Calculations on amorphous Si13Sb20Te35Se32 with r2SCAN+rVV10 (remark: a learned potential made the glass; this method failed its lab check; its conductivities tend to be low) yield an AF thermal conductivity at 100 K of 0.123 W/(m K), an AF thermal conductivity at 150 K of 0.128 W/(m K), an AF thermal conductivity at 200 K of 0.130 W/(m K), an AF thermal conductivity at 250 K of 0.131 W/(m K), an AF thermal conductivity at 400 K of 0.133 W/(m K) and an AF thermal conductivity at 500 K of 0.133 W/(m K).
With r2SCAN+rVV10, we obtain for amorphous Si0.89Al0.11O0.993N0.635 (remark: a learned potential made the glass; this method failed its lab check; its conductivities tend to be low) an AF thermal conductivity at 100 K of 0.464 W/(m K), an AF thermal conductivity at 150 K of 0.710 W/(m K), an AF thermal conductivity at 200 K of 0.894 W/(m K), an AF thermal conductivity at 250 K of 1.03 W/(m K), an AF thermal conductivity at 400 K of 1.28 W/(m K) and an AF thermal conductivity at 500 K of 1.36 W/(m K).
With r2SCAN+rVV10, we obtain for amorphous Si0.53Al0.47O0.901N0.576 (remark: a learned potential made the glass; this method failed its lab check; its conductivities tend to be low) an AF thermal conductivity at 100 K of 0.501 W/(m K), an AF thermal conductivity at 150 K of 0.785 W/(m K), an AF thermal conductivity at 200 K of 0.999 W/(m K), an AF thermal conductivity at 250 K of 1.16 W/(m K), an AF thermal conductivity at 400 K of 1.43 W/(m K) and an AF thermal conductivity at 500 K of 1.53 W/(m K).
Calculations on amorphous Ga14Se64Te22 with r2SCAN+rVV10 (remark: a learned potential made the glass; this method failed its lab check; its conductivities tend to be low) yield an AF thermal conductivity at 100 K of 0.136 W/(m K), an AF thermal conductivity at 150 K of 0.143 W/(m K), an AF thermal conductivity at 200 K of 0.145 W/(m K), an AF thermal conductivity at 250 K of 0.147 W/(m K), an AF thermal conductivity at 400 K of 0.148 W/(m K) and an AF thermal conductivity at 500 K of 0.149 W/(m K).